DFT results

Crystal, Case, Theory, Remark, Oxygen-17 quadrupolar coupling C_Q [MHz]
a-InGaZnO4 (cooling rate 3 K/ps), "O atom (bonded to 1 In, 1 Ga and 1 Zn; 3.83 Å from the defect) at interstitial H (charge +1; as a hydroxyl; nearest metals Zn at 2.5 Å, Zn at 2.6 Å, In at 2.7 Å, Zn at 2.9 Å and Zn at 3.0 Å)", HSE06 on r2SCAN geometries, such values missed their lab check; a learned potential made the glass, 3.86